Simulation summary

AgGeSb2 (I-42d, No. 122)
functional: DFT (r2SCAN)
total magnetic moment per atom: 0.00 Bohr magnetons per atom